Crystal  Space group  Method  V0 (MLIP-relaxed structure) [Å^3/atom]  ML-potential energy of formation for structures optimised with the same potential [eV atom⁻¹]  ΔE_MLIP vs. competing phases (all phases MLIP-relaxed) [meV per atom]
Zr2CaNaAs2  No. 107  the learned potential PET-MAD, at its own relaxed structure and not DFT's  22.97  -0.926  137
MgSnO4H2  P1  the learned potential PET-MAD, at its own relaxed structure and not DFT's  10.06  -1.869  2
Ce2Mn2Zn6Al9  R-3m  the learned potential PET-OMATPES, at its own relaxed structure and not DFT's  16.85  -0.293  62
NdSnSb2  R-3m  the learned potential PET-OMat, at its own relaxed structure and not DFT's  31.88  -0.417  183